## SrMnTeO$_{6}$(11$\bar{2}$0) surface [P312, trigonal], 7.6 Å film
GGA-PBEsol results
surface energy: 1.25 J/m2

## HgZn4S4Se [Imm2], (100) surface, 7.8 Å film
PET-OMAD-S (machine-learned potential) results
surface energy: 0.40 J/m2

## Fe$_{4}$Ir(110) surface [I4/m, tetragonal], 13.7 Å film
HSE results
remark: doubtful: it includes the strain energy of another functional's geometry
surface energy: 2.10 J/m2

## Pb$_{4}$S$_{2}$SeTe(100) surface [C2/m, monoclinic], 7.0 Å film
r²SCAN results
surface energy: 0.59 J/m2

## CdAlAsSe(11$\bar{2}$0) surface [R3m, rhombohedral], 4.1 Å film
GGA-PBEsol results
surface energy: 0.45 J/m2

## Ti$_{2}$RhSi$_{2}$(100) surface [P4/mbm, tetragonal], 6.1 Å film
optB86b-vdW results
remark: doubtful: it includes the strain energy of another functional's geometry
surface energy: 2.50 J/m2

## Ti$_{2}$V$_{3}$Si$_{4}$(010) surface [P2$_{1}$/c, monoclinic], 12.8 Å film
HSE results
remark: doubtful: it includes the strain energy of another functional's geometry
surface energy: 2.71 J/m2

## Ti$_{2}$CSb(10$\bar{1}$0) surface [P6$_{3}$/mmc, hexagonal], 8.3 Å film
HSE results
remark: doubtful: it includes the strain energy of another functional's geometry
surface energy: 2.32 J/m2

## ordered CdS$_{0.5}$Se$_{0.5}$(100) surface [Pmmn, orthorhombic], 9.7 Å film
MS-PBEl results
remark: doubtful: it includes the strain energy of another functional's geometry
surface energy: 0.51 J/m2

## Y$_{7}$Pd$_{2}$S$_{2}$(010) surface [Imm2, orthorhombic], 7.4 Å film
HISS results
remark: doubtful: it includes the strain energy of another functional's geometry
surface energy: 1.45 J/m2

## CaPtPdGa$_{5}$(100) surface [Imm2, orthorhombic], 9.8 Å film
r²SCAN results
surface energy: 1.00 J/m2

## Cd$_{3}$Hg$_{2}$S$_{3}$Se$_{2}$(100) surface [C2, monoclinic], 4.7 Å film
GGA-PBEsol results
surface energy: 0.41 J/m2

## SrPd$_{2}$Al(010) surface [Pmmn, orthorhombic], 13.8 Å film
r²SCAN results
surface energy: 1.14 J/m2

## TiNbCN(110) surface [I4$_{1}$md, tetragonal], 6.1 Å film
r2SCAN+SOC results
remark: doubtful: it includes the strain energy of another functional's geometry
surface energy: 3.13 J/m2

## RhCo2 [P4/nmm], (100) surface, 10.3 Å film
DFT-LDA results
remark: doubtful: it includes the strain energy of another functional's geometry
surface energy: 3.11 J/m2

## CaPd$_{2}$Sn(10$\bar{1}$0) surface [P6$_{3}$/mmc, hexagonal], 7.9 Å film
HSE12 results
remark: doubtful: it includes the strain energy of another functional's geometry
surface energy: 1.13 J/m2

## SrMg2O3 [Immm], (100) surface, 10.0 Å film
HISS+SOC results
remark: doubtful: it includes the strain energy of another functional's geometry
surface energy: 1.48 J/m2

## Y$_{3}$Ru$_{2}$Zn(101) surface [P4/mmm, tetragonal], 12.9 Å film
HSE results
remark: doubtful: it includes the strain energy of another functional's geometry
surface energy: 1.62 J/m2

## Sc$_{3}$S$_{2}$(0001) surface [R$\bar{3}$c, rhombohedral], 11.7 Å film
mBEEF results
remark: doubtful: it includes the strain energy of another functional's geometry
surface energy: 1.11 J/m2

## Sc$_{3}$As$_{2}$S(10$\bar{1}$0) surface [P$\bar{3}$m1, trigonal], 6.5 Å film
r²SCAN results
surface energy: 1.93 J/m2

## Li$_{5}$NBr$_{2}$(010) surface [Immm, orthorhombic], 14.9 Å film
optB88-vdW results
remark: doubtful: it includes the strain energy of another functional's geometry
surface energy: 0.53 J/m2

## Ag$_{2}$Cu$_{3}$Al$_{2}$(001) surface [C2/m, monoclinic], 6.9 Å film
r²SCAN results
surface energy: 1.12 J/m2

## Sc2MnFeCGe2 [Cm], (010) surface, 3.7 Å film
BLYP results
remark: doubtful: it includes the strain energy of another functional's geometry
surface energy: 1.42 J/m2

## TiVO$_{4}$(100) surface [Pmma, orthorhombic], 3.8 Å film
GGA-PBEsol results
remark: doubtful
surface energy: 0.47 J/m2